Computed values

r2SCAN predicts that K2Zr2CBi2 [I4/mmm] has a magnetic moment per atom of 0.0 μB/atom. r2SCAN gives KZn2Sb2 [I4/mmm] a density ρ of 4.95 g/cc, an energy relative to competing phases of 12 meV/atom, a cohesive energy E$_c$ of 2.11 eV atom⁻¹ and a total density of states (TDOS) at E$_F$ of 0.20 per eV per atom. Boltzmann equation in PET-OMat (on a structure that the potential relaxed and DFT didn't) predicts that NaTi2Ni3Sb3 [Imm2] (temperature: 300) has an isotropic average of the lattice thermal conductivity κ$_l$ at room temperature from MLP-based BTE calculations of 6.40 W m-1 K-1, a lattice contribution to the thermal conductivity at room temperature, maximum over all directions (Boltzmann transport, machine-learnt potential) of 7.30 W m-1 K-1, a κ$_L$ along the lowest-κ direction at room temperature (MLIP, BTE) of 5.20 W m-1 K-1, a ratio of largest to smallest principal lattice thermal conductivity at room temperature from the phonon Boltzmann equation with a machine-learnt potential of 1.39, an isotopically pure mean κ$_L$ at room temperature (MLIP, BTE) of 6.40 W m-1 K-1 and a MLIP-BTE average phonon linewidth normalized by frequency at room temperature of 0.8 %. r2SCAN gives orthorhombic ZnGaAl [Cmcm, no. 63] a calculated bandgap energy of 0.0 eV.